DFT results

monoclinic Ag1 Br1 Cl3 Rb1 Tl2 (space group Pm) was studied in HSE06, where its computed VBM–CBM gap equals 3.63 eV.
Within HSE06, orthorhombic ordered CaAuAs0.75P0.25 (space group Fmm2) is found to have a computed VBM–CBM gap of 0.00 eV.
Within HSE06, cubic Hg1 Rb2 Se1 (space group Fm-3m) (in the Cs2HgSe lattice) is found to have a computed VBM–CBM gap of 2.45 eV.
Within SCAN, InPdF3 (space group Pm-3m) is found to have a computed VBM–CBM gap of 0.00 eV.
As measured, ZrGe (Pnma) has a band gap of 0 eV (metallic, no gap). Within HSE06, cubic zirconium monogermanide (ZrGe) (space group Fm-3m) is found to have a computed VBM–CBM gap of 0.00 eV.
orthorhombic Cd2 In1 Na1 S2 Se2 (space group Fmm2) was studied in HSE12, where its computed VBM–CBM gap equals 2.49 eV.
Within HSEsol, monoclinic ordered Ga0.75In0.25As0.25Sb0.5P0.25 (space group Pm) (remark: doubtful: the cell isn't fully relaxed) is found to have a computed VBM–CBM gap of 0.75 eV.
TiGeSi2O8 (space group Immm) (+0.8% biaxial strain in the (001) plane) was studied in DSH, where its computed VBM–CBM gap equals 4.95 eV.
monoclinic Ra1 S2 (space group C2/c) was studied in r2SCAN+rVV10, where its computed VBM–CBM gap equals 2.08 eV.
Within HSE06, monoclinic ordered Sc0.5Al0.5N (space group C2/m) is found to have a computed VBM–CBM gap of 2.69 eV.
monoclinic In1 La2 Na1 Te4 (space group P2/m) was studied in PBEsol, where its computed VBM–CBM gap equals 0.26 eV.
Hf3Zr3C (space group P1) was studied in AM05, where its computed VBM–CBM gap equals 0.00 eV.
Within LDA, rhombohedral H1 Na1 S1 Zn1 (space group R-3m) is found to have a computed VBM–CBM gap of 2.44 eV.
hexagonal Sb2 Sn1 Ti6 (space group P-62m) was studied in HSE06, where its computed VBM–CBM gap equals 0.00 eV.
Within SCAN, CaAg2Te2 (space group P-3m1) is found to have a computed VBM–CBM gap of 1.27 eV.
orthorhombic In1 N3 Sc2 (space group Immm) was studied in r2SCAN, where its computed VBM–CBM gap equals 1.56 eV.
tetragonal Cu1 Ga1 Pt2 (space group P4/mmm) was studied in r2SCAN, where its computed VBM–CBM gap equals 0.00 eV.
tetragonal Ac1 Li1 Pb2 Se4 (space group I4/mmm) was studied in HSE06, where its computed VBM–CBM gap equals 1.20 eV.
Within vdW-DF-cx, rhombohedral Al3 As5 B1 Ga1 (space group R3m) (-2.25% (0001) biaxial strain) is found to have a computed VBM–CBM gap of 0.48 eV.
Within LDA, tetragonal ordered Sr0.25Ca0.75S (space group P4/mmm) (uniaxial strain ε = +1.5% along [110]) is found to have a computed VBM–CBM gap of 2.07 eV.
Within r2SCAN+SOC, rhombohedral ordered Ga0.5Al1.5PBi (space group R3m) (+0.75% (0001) biaxial strain) is found to have a computed VBM–CBM gap of 0.00 eV.
Within revTPSS, trigonal copper germanium telluride (Cu2GeTe3) (space group P31m) is found to have a computed VBM–CBM gap of 0.00 eV.
Within HSE03, monoclinic iron chromium sulfide (FeCr2S4) (space group C2/m) (3 GPa) is found to have a computed VBM–CBM gap of 0.00 eV.
Within PBEsol, trigonal Al3 As1 Sb2 (space group P3m1) ((0001) plane strained biaxially by -2.4%, remaining dimensions unchanged) is found to have a computed VBM–CBM gap of 0.52 eV.
Within DD-RSH-CAM, cubic Ag1 Al1 Cs2 F6 (space group Fm-3m) is found to have a computed VBM–CBM gap of 9.14 eV.
Within SG4, Ag5In (space group P-62m) is found to have a computed VBM–CBM gap of 0.00 eV.
AlVO4 (space group P2/c) was studied in r2SCANh, where its computed VBM–CBM gap equals 2.57 eV.
In experiments on Sr3Al2O6 (Pa-3), the band gap is 6.3 eV. Within HSE06, Sr3Al2O6 (space group I4/mmm) is found to have a computed VBM–CBM gap of 3.61 eV.
trigonal S4 Se2 Zr3 (space group P3m1) was studied in HSE06+D3(BJ), where its computed VBM–CBM gap equals 1.32 eV.
hexagonal Ag1 Au1 Cs6 O2 (space group P-6m2) was studied in LAK, where its computed VBM–CBM gap equals 1.70 eV.
Within rMS-RPBEl, LiN3 (space group C2/m) is found to have a computed VBM–CBM gap of 4.04 eV.
InGaAl3P5 (space group Imm2) (+1% biaxial strain in the (001) plane, other dimensions held) was studied in HISS, where its computed VBM–CBM gap equals 2.60 eV.